First-principles data

Compound; Functional; Remark; Result
hexagonal Pt₂B(0001)/cubic TaRuSb(110) junction; r2SCAN+rVV10; this method failed a lab check: work of separation; work of separation 3.73 J/m2
Pca21 HfO2(110) on P21/c As2Se3(010); r2SCAN+rVV10; -; "work of separation 0.46 J/m2; closest atomic contact across the interface 2.62 angstrom; dipole potential step across the interface 0.05 eV"
P6/mmm YSi2(11-20) on R-3m SmSI(0001); r2SCAN+rVV10; this method failed a lab check: work of separation; work of separation 0.32 J/m2
orthorhombic AgCuS(010)/orthorhombic CaSnO₃(010) junction; r2SCAN+rVV10; -; "work of separation 0.93 J/m2; closest atomic contact across the interface 2.18 angstrom; dipole potential step across the interface 0.70 eV"
rhombohedral KHoS₂(0001)/trigonal InSiTe₃(0001) junction; r2SCAN+rVV10; -; "work of separation 0.27 J/m2; closest atomic contact across the interface 3.62 angstrom; dipole potential step across the interface -2.46 eV"
KBr(110) (rock salt structure)–Ce(001) interface; r2SCAN+rVV10; this method failed a lab check: a work of adhesion's change between two substrates; "work of separation 0.36 J/m2; W_adh (upper limit 2 × metal surface energy) 0.36 J/m2; Young–Dupré contact angle 139 deg"
monoclinic In₂Ge₂O₇(110)/cubic AlSb(110) junction; r2SCAN+rVV10; -; "work of separation 1.05 J/m2; closest atomic contact across the interface 1.76 angstrom; dipole potential step across the interface 0.77 eV"
Pnma SrY2O4(001) on P42/mnm MgSb2O6(001); r2SCAN+rVV10; -; "work of separation 2.32 J/m2; closest atomic contact across the interface 2.00 angstrom; dipole potential step across the interface -1.33 eV"